Calculated properties

Q: What does DFT (PBEsol) give for Cd at the In position (next to 4 Sb) in In3NSb2 (I-4m2, No. 119) (1 in 15)?
A: The density of states N(E) averaged over approximately EF ± 0.4 eV is 0.323 states/eV per atom.

Q: What does DFT (PBEsol) give for Sr3Hg2Sn2 (Immm, No. 71)?
A: The density of states N(E) averaged over approximately EF ± 0.4 eV is 0.495 states/eV per atom.

Task: estimate the SG4 result for ordered In0.5Ga0.5As (Amm2, No. 38).
Answer: density of states N(E) averaged over approximately EF ± 0.4 eV 0.349 states/eV per atom

Q: What does DFT-LDA give for La5As4Bi (I4/mmm, No. 139)?
A: The density of states N(E) averaged over approximately EF ± 0.4 eV is 0.171 states/eV per atom.